DFT results

GGA-PBEsol predicts that LiAu (space group P4/mmm) has a magnetic moment of 0.00 μB/atom. vdW-DF-cx gives ScBr2F (space group Immm) a density of 3.74 g/cm³ and an energy above competing phases of 10 meV/atom. Experimentally, the (110) surface of GaSb (F-43m) has an ionisation energy of 4.76 eV (single crystal, (110) face, photoelectric threshold). r2SCAN+rVV10 predicts that a (110)-oriented surface of cubic GaSb has an ionization potential of 4.68 eV. r²SCAN gives a (001)-oriented surface of Li3PS4 (space group I-42m, no. 121) a surface energy of 0.38 J/m2. r²SCAN gives LaNb2O6 (space group Pmma, no. 51) a width of the clear window above the lowest plasmon of 2.45 eV, a width of the hyperbolic range of photon energy of 0.60 eV, a chroma C* of 12, a lightness L* of 32, a redness a* of -3 and a yellowness b* of -12. HSE06 gives Zn7Ga24O4N26 (space group Imm2, no. 44) a calculated band gap of 2.28 eV. Boltzmann equation in the hybrid HSE06 predicts that LiCu2VS4 (space group P-42m) (temperature: 300) has a mean lattice thermal conductivity at 300 K by the Boltzmann equation in HSE06 of 6.44 W/(m K), a lattice thermal conductivity in HSE06 at 300 K in the worst direction of 3.60 W/(m K), a ratio of the lattice thermal conductivity in HSE06 at 300 K in the best direction to that in the worst of 2.2, a mean width of the phonons, as a share of their frequency, in HSE06 at 300 K of 2.3 % and a share of the lattice thermal conductivity that is tunnelling between modes at 300 K by the Boltzmann equation in HSE06 of 1.37 %. GGA-PBEsol gives LiRu7Rh4 (space group P-6m2, no. 187) a density of 11.64 g/cm³, an energy above competing phases of 29 meV/atom and a states at Fermi level of 0.85 per eV per atom. HSE06 gives ilmenite-type CuVO3 (space group R-3, no. 148) a calculated band gap of 1.73 eV. HSE06 predicts that CaBi2O4 (space group P1) has a calculated least direct gap of 4.08 eV. r²SCAN predicts that MnRuSn (space group P4/nmm, no. 129) has a volume of 18.2 Å³/atom. r2SCAN+rVV10 with independent particles and HSE06's gap, at long wavelengths predicts that Na3Nb3MoTe8 (space group P6_3/mmc, no. 194) has a long-wave birefringence by independent particles of 0.825 and a long-wave refractive index by independent particles of 3.57. r²SCAN gives Sc3Rh4Sb3 (space group Imm2, no. 44) a magnetic moment of 0.00 μB/atom. r²SCAN predicts that CdBe3Te4 (space group P-4m2, no. 115) has a volume of 25.5 Å³/atom. r²SCAN gives a (001)-oriented surface of FeCoNi2 (space group P4_2/mmc, no. 131) a surface energy of 2.61 J/m2. r2SCAN+U gives CuNiO2 (space group Cmmm, no. 65) a bulk modulus of 192 GPa. HSE06 predicts that MgAs2Cl2 (space group R-3m, no. 166) has a complexity factor of the electrons in HSE06 of 18.3, an electron mass in HSE06, in the lightest direction of 0.23 mₑ, an electron mass in HSE06, in the heaviest direction of 5.55 mₑ, a least vertical distance from the electrons' band to the next, near its edge, in HSE06 of 1.73 eV, an assured complexity factor of the electrons in HSE06 of 18.3 and an assured density-of-states mass of the electrons in HSE06 of 2.37 mₑ. r2SCAN+U predicts that CuPdO3 (space group C2/m) has a formation energy of -0.66 eV/atom. perturbation theory (r2SCAN) predicts that Tl2SiTe3 (space group P-1, no. 2) (temperature: 600, bands: hse06, carriers: electrons, doping: 19) has an electronic permittivity, as AMSET was given it of 9.7. As measured, MgAl2O4 (Fd-3m) has a thermal conductivity of 15 W/(m K) (ceramic). r²SCAN predicts that MgAl2O4 spinel (temperature: 300) has a lattice thermal conductivity along c at 300 K by the Boltzmann equation in r2SCAN of 35.79 W/(m K). r²SCAN gives Sn5GeSi2 (space group I-4, no. 82) a bulk modulus of 55 GPa. r²SCAN predicts that Se3S (space group P3_121, no. 152) (carriers: holes, per-atom: 0.1) has a superconducting temperature with 0.1 holes per atom in r2SCAN of 7.5 K, a superconducting temperature by anisotropic theory with 0.1 holes per atom in r2SCAN of 7.6 K, an electron-phonon coupling λ with 0.1 holes per atom in r2SCAN of 1.45 and a logarithmic mean energy of the phonons that couple with 0.1 holes per atom in r2SCAN of 5.5 meV. r2SCAN, at 300 K with vibrations gives Cr2ZrVO6 (space group R3, no. 146) a volume at 300 K with vibrations by r2SCAN of 10.74 Å³ per atom. r²SCAN gives the (10-10) surface of Na3TaNb2O6 (space group P63/mmc) a surface energy of 1.62 J/m2. r2SCAN, with independent particles gives La6Ni6P16S (space group R3m) a film's extinction coefficient k at 248 nm of 2.24 and a film's refractive index n at 248 nm of 2.41. r²SCAN predicts that CdZnAs2P2 (space group C222_1, no. 20) has a shear modulus of 30 GPa and a Young's modulus of 77 GPa. HSE06 predicts that BeB2CN4 (space group P-6) has a volume of 11.3 Å³/atom. r²SCAN gives a (102)-oriented surface of VMn7Co4Zn2Ga2 (space group P-42m, no. 111) a surface energy of 2.07 J/m2. r2SCAN, for the best-conducting or the mean polarisation predicts that Sc3O4 (space group Pm-3m, no. 221) has an energy of the lowest plasmon for the best-conducting or the mean polarisation of 2.04 eV. r2SCAN+rVV10 predicts that ZnBe3Se4 (space group P6_3mc, no. 186) has a bulk modulus of 77 GPa. r2SCAN+U gives CuMgF4 (space group C2/m, no. 12) a magnetic moment of 0.00 μB/atom. r²SCAN gives ZrOsTe (space group F-43m, no. 216) a magnetic moment of 0.00 μB/atom.